DFT results

amorphous In-Ga oxide (In:Ga = 1:5), O atom (bonded to 3 Ga; 3.65 Å from the defect) at an O vacancy holding one H (charge -1; as H on metal; the missing O was bonded to 3 Ga; nearest metals Ga at 1.8 Å, Ga at 1.8 Å, Ga at 2.0 Å, Ga at 3.3 Å and Ga at 3.6 Å) by LAK on r2SCAN geometries (remark: such values missed their lab check; a learned potential made the glass; metals trap two of the electrons, and in HSE06 such forms are almost never as stable as charge +1) => C_Q(¹⁷O) 6.37 MHz
amorphous Ga-Zn oxide (Ga:Zn = 5:1), O atom (bonded to 3 Ga; 3.33 Å from the defect) at an O vacancy (charge +2; the missing O was bonded to 3 Ga; nearest metals Ga at 2.0 Å, Ga at 2.1 Å, Ga at 2.7 Å, Ga at 2.9 Å and Ga at 3.3 Å) by r²SCAN (remark: such values missed their lab check; a learned potential made the glass; includes a lasting rearrangement of the glass) => C_Q(¹⁷O) 4.48 MHz, electric field gradient asymmetry parameter 0.17
amorphous In-Zn oxide (In:Zn = 1:3), O atom (bonded to 4 Zn; 3.22 Å from the defect) at an O vacancy holding one H (charge -1; as H on metal; the missing O was bonded to 2 In and 2 Zn; nearest metals Zn at 2.1 Å, In at 2.2 Å, In at 2.3 Å, Zn at 2.8 Å and Zn at 3.0 Å) by r²SCAN (remark: such values missed their lab check; a learned potential made the glass; it may ionize in a larger cell; metals trap two of the electrons, and in HSE06 such forms are almost never as stable as charge +1) => C_Q(¹⁷O) -1.40 MHz, electric field gradient asymmetry parameter 0.60
amorphous indium gallium zinc oxide with an atomic ratio of In:Ga:Zn = 3:2:1, O atom (bonded to 3 In; 3.19 Å from the defect) at an O vacancy holding one H (charge -1; as H on metal; the missing O was bonded to 1 In, 1 Ga and 2 Zn; nearest metals Ga at 1.8 Å, Zn at 2.1 Å, In at 2.4 Å, Zn at 2.7 Å and Ga at 3.2 Å) by HSE06 on r2SCAN geometries (remark: such values missed their lab check; a learned potential made the glass; it may ionize in a larger cell; metals trap two of the electrons, and in HSE06 such forms are almost never as stable as charge +1) => C_Q(¹⁷O) 5.63 MHz
amorphous indium gallium zinc oxide with an atomic ratio of In:Ga:Zn = 1:2:1, O atom (bonded to 3 Ga; 2.82 Å from the defect) at an O vacancy (charge 0; the missing O was bonded to 1 In and 3 Ga; nearest metals Ga at 1.4 Å, In at 2.0 Å, Ga at 2.3 Å, Ga at 2.6 Å and Ga at 3.5 Å) by r²SCAN (remark: such values missed their lab check; a learned potential made the glass) => C_Q(¹⁷O) 6.60 MHz, electric field gradient asymmetry parameter 0.24
a-GaZnO (Ga:Zn = 2:1), O atom (bonded to 1 Ga and 2 Zn at 1.80 to 1.93 Å), melt-quench model no. 3, without defects by r2SCAN with semicore states (remark: such values missed their lab check; a learned potential made the glass) => C_Q(¹⁷O) 5.54 MHz
a-InZnO (In:Zn = 2:1), O atom (bonded to 4 In at 2.15 to 2.30 Å), melt-quench model no. 8, without defects by LAK on r2SCAN geometries (remark: such values missed their lab check; a learned potential made the glass; the sign means little, as η is near 1) => C_Q(¹⁷O) -2.03 MHz
amorphous Ga-Zn oxide (Ga:Zn = 1:2), O atom (bonded to 1 Ga and 2 Zn at 1.81 to 1.98 Å) (the lower in coupling of 2 such), defect-free, quenched sample 4 by r2SCAN with semicore states (remark: such values missed their lab check; a learned potential made the glass) => C_Q(¹⁷O) 4.60 MHz
amorphous indium gallium zinc oxide with an atomic ratio of In:Ga:Zn = 2:3:1, O atom (bonded to 1 In and 2 Ga at 1.86 to 2.10 Å), melt-quench model no. 4, without defects by r2SCAN with semicore states (remark: such values missed their lab check; a learned potential made the glass) => C_Q(¹⁷O) 5.34 MHz
amorphous InGaZnO4 (cooled at 3 K/ps), O atom (bonded to 1 In, 1 Ga and 1 Zn at 1.84 to 2.20 Å) (the lower in coupling of 2 such), defect-free, quenched sample 6 by LAK on r2SCAN geometries (remark: such values missed their lab check; a learned potential made the glass; the sign means little, as η is near 1) => C_Q(¹⁷O) -2.78 MHz
a-InGaO (In:Ga = 1:2), O atom (bonded to 1 In and 2 Ga; to 1 In and 3 Ga without the defect; 2.82 Å from the defect) at interstitial H (charge -1; as a hydroxyl; nearest metals Ga at 2.4 Å, Ga at 2.5 Å, Ga at 2.8 Å, In at 2.9 Å and In at 3.2 Å) by LAK on r2SCAN geometries (remark: such values missed their lab check; a learned potential made the glass; metals trap two of the electrons, and in HSE06 such forms are almost never as stable as charge +1; includes a lasting rearrangement of the glass) => C_Q(¹⁷O) 3.90 MHz
amorphous In2O3, O atom (neighbours In at 2.08 Å (which has 5 O), In at 2.12 Å (3 O), In at 2.15 Å (6 O); 2.79 Å from the defect) at an O vacancy (charge 0; the missing O was bonded to 3 In; nearest metals In at 1.8 Å, In at 2.0 Å, In at 2.6 Å, In at 3.5 Å and In at 3.8 Å) by LAK on r2SCAN geometries (remark: such values missed their lab check; a learned potential made the glass; the structure isn't a minimum in HSE06) => C_Q(¹⁷O) 4.56 MHz, electric field gradient asymmetry parameter 0.28